monoclinic HfO2 (space group P21/c), Sr on Hf's site, net spin 2 μB at charge +2 and 1 μB at charge +1, in a metastable form at charge +2 / r²SCAN (remark: one charge would lose its carrier to a band; depends on the cell's size) / offset ΔQ of the potential energy curve minima for charge states +2 and +1 0.74 amu^½ Å / largest atomic displacement between the +2 and +1 charge states 0.03 Å